DFT results

* SnPd4Ba2Sb3 in P-4m2: r2SCAN meta-GGA ⟨V_Bader⟩(Ba) 25.9 Å^3, ⟨V_Bader⟩(Pd) 22.5 Å^3, ⟨V_Bader⟩(Sn) 23.7 Å^3, ⟨V_Bader⟩(Sb) 26.4 Å^3
* FeMnSi in Pnma: r2SCAN meta-GGA ⟨V_Bader⟩(Mn) 11.1 Å^3, ⟨V_Bader⟩(Fe) 11.7 Å^3, ⟨V_Bader⟩(Si) 13.9 Å^3
* MgScY in P4/nmm: r2SCAN meta-GGA ⟨V_Bader⟩(Y) 25.6 Å^3, ⟨V_Bader⟩(Sc) 25.6 Å^3, ⟨V_Bader⟩(Mg) 27.2 Å^3
* C16H14O6 in P-1: r2SCAN+rVV10 ⟨V_Bader⟩(C) 8.9 Å^3, ⟨V_Bader⟩(H) 5.7 Å^3, ⟨V_Bader⟩(O) 15.1 Å^3
* ZnIr2Rh6 in C2/m: r2SCAN meta-GGA ⟨V_Bader⟩(Rh) 13.8 Å^3, ⟨V_Bader⟩(Ir) 15.8 Å^3, ⟨V_Bader⟩(Zn) 10.0 Å^3
* Cs2CdHfTe4 in Fddd: r2SCAN+rVV10 ⟨V_Bader⟩(Cs) 42.0 Å^3, ⟨V_Bader⟩(Cd) 23.7 Å^3, ⟨V_Bader⟩(Hf) 17.5 Å^3, ⟨V_Bader⟩(Te) 53.7 Å^3
* PuCaNaBr6 in P-31c: r2SCAN+U ⟨V_Bader⟩(Na) 10.6 Å^3, ⟨V_Bader⟩(Ca) 13.8 Å^3, ⟨V_Bader⟩(Pu) 21.5 Å^3, ⟨V_Bader⟩(Br) 42.7 Å^3
* Fe7Y3B2 in R-3m: r2SCAN meta-GGA ⟨V_Bader⟩(Y) 14.8 Å^3, ⟨V_Bader⟩(Fe) 15.0 Å^3, ⟨V_Bader⟩(B) 10.5 Å^3
* Ca3IrN3 in P63/m: r2SCAN meta-GGA ⟨V_Bader⟩(Ca) 13.2 Å^3, ⟨V_Bader⟩(Ir) 22.0 Å^3, ⟨V_Bader⟩(N) 17.5 Å^3
* ZnYF5 in C2/c: r2SCAN meta-GGA ⟨V_Bader⟩(Y) 12.2 Å^3, ⟨V_Bader⟩(Zn) 8.7 Å^3, ⟨V_Bader⟩(F) 15.9 Å^3
* PdMg3Y3Ge2 in P-62m: r2SCAN meta-GGA ⟨V_Bader⟩(Y) 17.3 Å^3, ⟨V_Bader⟩(Mg) 7.4 Å^3, ⟨V_Bader⟩(Pd) 46.7 Å^3, ⟨V_Bader⟩(Ge) 37.4 Å^3
* TiZr4ScSi4 in P4/m: r2SCAN meta-GGA ⟨V_Bader⟩(Sc) 12.1 Å^3, ⟨V_Bader⟩(Zr) 16.5 Å^3, ⟨V_Bader⟩(Ti) 13.8 Å^3, ⟨V_Bader⟩(Si) 22.7 Å^3
* TiMnFr2S4 in Fddd: r2SCAN+rVV10 ⟨V_Bader⟩(Fr) 43.5 Å^3, ⟨V_Bader⟩(Mn) 13.5 Å^3, ⟨V_Bader⟩(Ti) 10.1 Å^3, ⟨V_Bader⟩(S) 36.2 Å^3
* CsSbBr6 in C2/m: r2SCAN+rVV10 ⟨V_Bader⟩(Cs) 40.6 Å^3, ⟨V_Bader⟩(Sb) 15.1 Å^3, ⟨V_Bader⟩(Br) 38.1 Å^3
* Cu2Pd9Zr in P4/mmm: r2SCAN meta-GGA ⟨V_Bader⟩(Zr) 12.1 Å^3, ⟨V_Bader⟩(Pd) 15.9 Å^3, ⟨V_Bader⟩(Cu) 11.5 Å^3
* GaPt5Y2 in I4mm: r2SCAN meta-GGA ⟨V_Bader⟩(Y) 12.9 Å^3, ⟨V_Bader⟩(Pt) 20.5 Å^3, ⟨V_Bader⟩(Ga) 14.9 Å^3
* TiLi2Rb2S4 in P4_2/mcm: r2SCAN+rVV10 ⟨V_Bader⟩(Rb) 28.1 Å^3, ⟨V_Bader⟩(Li) 3.5 Å^3, ⟨V_Bader⟩(Ti) 9.9 Å^3, ⟨V_Bader⟩(S) 37.4 Å^3
* TlBa2YS5 in Cmc21: r2SCAN+rVV10 ⟨V_Bader⟩(Tl) 22.4 Å^3, ⟨V_Bader⟩(Ba) 25.9 Å^3, ⟨V_Bader⟩(Y) 14.8 Å^3, ⟨V_Bader⟩(S) 30.1 Å^3
* Cr2Rh6Pt in C2/m: r2SCAN meta-GGA ⟨V_Bader⟩(Cr) 9.6 Å^3, ⟨V_Bader⟩(Rh) 14.7 Å^3, ⟨V_Bader⟩(Pt) 16.8 Å^3
* HfCr3Cu2S8 in Pmna: r2SCAN meta-GGA ⟨V_Bader⟩(Cu) 13.5 Å^3, ⟨V_Bader⟩(Cr) 9.6 Å^3, ⟨V_Bader⟩(Hf) 12.0 Å^3, ⟨V_Bader⟩(S) 22.7 Å^3
* Ir3Co3Nb2 in P-6m2: r2SCAN meta-GGA ⟨V_Bader⟩(Nb) 11.9 Å^3, ⟨V_Bader⟩(Co) 11.8 Å^3, ⟨V_Bader⟩(Ir) 17.2 Å^3
* Ba8Au5 in C2/m: r2SCAN meta-GGA ⟨V_Bader⟩(Ba) 44.1 Å^3, ⟨V_Bader⟩(Au) 48.8 Å^3
* SnPuRa2O6 in Fm-3m: r2SCAN+U ⟨V_Bader⟩(Ra) 25.8 Å^3, ⟨V_Bader⟩(Pu) 15.4 Å^3, ⟨V_Bader⟩(Sn) 9.9 Å^3, ⟨V_Bader⟩(O) 13.9 Å^3
* Tb2TeS2 in Immm: r2SCAN+rVV10 ⟨V_Bader⟩(Tb) 16.9 Å^3, ⟨V_Bader⟩(Te) 52.2 Å^3, ⟨V_Bader⟩(S) 32.1 Å^3